Computed values

PBEsol on HSE06 geometries predicts that Ca on Ga's site next to Si on Ga's site in wurtzite GaN (space group P63mc) (charge +1, spin 1/2, about C1 symmetry, nucleus: Ga with 4 N at 1.93 to 1.96 Å, 1.96 Å from the atom with the most spin) has an e²qQ/h for ⁶⁹Ga of 14.2 MHz and a site spin magnetisation (Voronoi-cell integration) of -0.002 electrons.